DFT results

With DFT (PBEsol), we obtain for V₂NiRu₇Si₆ in Fmm2 a volume of 12.4 Å³ per atom.

Calculations on ordered SrHf₀.₅Zr₀.₅O₃ in I4/m with WC (remark: doubtful: it includes the strain energy of another functional's geometry) yield a formation energy of -3.40 eV per atom.